Calculated properties

Crystal & Space group & System & observed & Functional & Remark & Result \\
\hline
VTaNbC$_{3}$ & P3m1, trigonal & C$_{i}$ (q = 0) center, 24-atom cell & - & r²SCAN & - & max. displacement of host atoms 0.471 Å \\
TiSn$_{2}$S$_{3}$Se$_{3}$ & P3m1, trigonal & - & - & DFT-LDA & - & DOS within ~0.4 eV of E$_{F}$ 0.178 states/eV per atom; G$_{Hill}$ 25.42 GPa; Young's modulus (Voigt–Reuss–Hill average) 63.26 GPa; elastic constant C$_{11}$ 133.8 GPa; elastic constant C$_{12}$ 34.90 GPa; elastic constant C$_{13}$ 19.01 GPa \\
TiS3 & - & neutral S vacancy (4-fold site) in a sheet, 32-atom cell & - & HSE & doubtful & ionisation energy 5.0 eV \\
2H-SnS2 & P-3m1 & sheet, 1 layer & SnS2 (P-3m1): electron affinity = 4.2 eV & HSE06@PBE & - & electron affinity χ 4.9 eV \\
double perovskite caesium silver indium bromide & Fm$\bar{3}$m, cubic & Se$_{Br}$ center, 8.33% Se & - & GGA-PBEsol & - & net spin magnetic moment per cell 1 μB; largest atomic spin magnetic moment 0.354 μB \\
(11$\bar{2}$0) In$_{2}$NP surface & P3m1, trigonal & 9.5 Å film & - & GGA-PBE & - & electron affinity χ 4.6 eV \\
Na$_{2}$Au$_{2}$PbGe & Cm, monoclinic & - & - & GGA-PBE & - & DOS within ~0.2 eV of E$_{F}$ 0.281 states/eV per atom; G$_{Hill}$ 15.26 GPa; Young's modulus (Voigt–Reuss–Hill average) 40.82 GPa \\
(11$\bar{2}$0) ZrTiN$_{2}$ surface & P$\bar{6}$m2, hexagonal & 9.1 Å film & - & GGA-PBEsol & - & DOS within ~0.2 eV of E$_{F}$ 0.537 states/eV per atom \\
Fe2TeO6 & P42/mnm & (001) surface, 4.5 Å film & - & PBE+U & not the ground state & net magnetic moment μ 1.1 μ_B/atom \\
W$_{2}$MoSi$_{3}$Ge$_{3}$ & C2, monoclinic & - & - & r2SCAN+D3(BJ)-ATM & - & volume 14 Å^3/atom \\
(11$\bar{2}$0) GaAlB$_{2}$N$_{4}$ surface & P3m1, trigonal & 4.3 Å film & - & RPBE & - & electron affinity χ 3.2 eV \\
CuPt-ordered Ga2AsSb & R3m & (11-20) surface, 4.2 Å film & - & GGA-PBEsol & - & electron affinity χ 3.8 eV \\